Simulation summary

With r2SCAN shifted to the HSE06 gap, we obtain for AgTeO4 in Cccm, orthorhombic a refractive index na at 589 nm of 2.16, a refractive index for 589 nm light polarised parallel to the b-axis of 2.03 and an index of refraction for c-polarized light (589 nm) of 2.65.
Calculations on Li4NI in Pbcm, orthorhombic with r2SCAN shifted to the HSE06 gap yield a refractive index na at 589 nm of 2.15, a refractive index for 589 nm light polarised parallel to the b-axis of 2.12 and an index of refraction for c-polarized light (589 nm) of 2.14.
With r2SCAN shifted to the HSE06 gap + SOC, we obtain for Bi2Te3 in R-3c a no(589 nm) of 3.70 and an index of refraction for c-polarized light (589 nm) of 3.40. When Bi2Te3 (R-3m) is measured, the refractive index is 9 (at 15000 nm). When Bi2Te3 (phase not stated) is measured, the refractive index is 9.2 (single crystal, in the basal plane, over 8-14 um wavelength).
Calculations on Li3CrO4Cl in P4/nmm, tetragonal with r2SCAN shifted to the HSE06 gap yield a no(589 nm) of 2.01 and an index of refraction for c-polarized light (589 nm) of 2.07.
With r2SCAN shifted to the HSE06 gap, we obtain for Hf(O2)(SO4) in Pnma, orthorhombic a refractive index na at 589 nm of 1.70, a refractive index for 589 nm light polarised parallel to the b-axis of 1.70 and an index of refraction for c-polarized light (589 nm) of 1.69.
With r2SCAN+rVV10 shifted to the HSE06 gap, we obtain for Rb2PbCl4F2 in C2/m a n at 589 nm along the indicatrix axis 49° from the crystallographic c axis of 1.68, a n(589 nm) at 38° from the a axis of 1.83 and a refractive index for 589 nm light polarised parallel to the b-axis of 1.88.
Calculations on La3BiTe3 in R-3, rhombohedral with r2SCAN shifted to the HSE06 gap + SOC yield a no(589 nm) of 3.65 and an index of refraction for c-polarized light (589 nm) of 3.66.
With r2SCAN shifted to the HSE06 gap, we obtain for 2H delafossite CuGaO2 a no(589 nm) of 2.29 and an index of refraction for c-polarized light (589 nm) of 2.02.